Simulation summary

ScNi5 [F-43m] was studied in PET-OMat-S (machine-learned potential), where its energy of formation equals -0.3 eV per atom. L12 NbCo3 [Pm-3m] was studied in MACE-MPA-0 (machine-learned potential), where its energy of formation equals -0.1 eV per atom. Measurements on NbCo3 (phase not stated) find a formation enthalpy of -14.1 kcal/mol (298 K). Within vdW-DF2, LaCuSi3 [I4mm, No. 107] is found to have a volume of 20 Å³ per atom. Within r²SCAN+SOC, Pt2Si [I4/mmm, No. 139] (shear strain of +3.6% between the [110] and [001] directions) is found to have a density of states within about 0.2 eV of the Fermi level of 0.256 states/eV per atom, a mean Fermi velocity of 9.666 10⁵ m/s, an energy relative to the unstrained cell of 3.847 meV/atom and a shear stress of 2.282 GPa. Within GGA-PBEsol, Si5C [I-4m2] (+1.5% biaxial strain in the (001) plane) is found to have a volume of 17 Å³ per atom. Pb2Zn3S2Se3 [R3m, No. 160] was studied in PET-OMAD-S (machine-learned potential), where its energy of formation equals -0.5 eV per atom. Within HSE, Zr3AuZn2 [P4mm, No. 99] (remark: doubtful: it includes the strain energy of another functional's geometry) is found to have an energy of formation of -0.3 eV per atom. ordered Ba0.75Sr0.25 [Pm-3m, No. 221] was studied in HSE, where its volume equals 66 Å³ per atom. SrSn4Se5 [Immm, No. 71] was studied in OFR2 (remark: doubtful: the gap is so narrow that the bands may be inverted), where its hole mass (harmonic mean over directions) equals 0.103 m_e. Within GGA-PBEsol, NbAl7 [Fm-3m, No. 225] is found to have a density of states within about 0.2 eV of the Fermi level of 0.585 states/eV per atom, a shear modulus (Hill average) of 32.18 GPa, a Young's modulus (Hill average) of 87.63 GPa, an elastic constant C11 of 134.9 GPa, an elastic constant C12 of 90.83 GPa and an elastic constant C44 of 41.47 GPa. K2NaLiZn2O4 [Cm] was studied in MACE-MPA-0 (machine-learned potential) (remark: without LO-TO splitting), where its top optical phonon equals 559 cm⁻¹. Within PET-OMAD-S (machine-learned potential), Mg5Se3Te2 [Imm2] is found to have a volume of 29 Å³ per atom.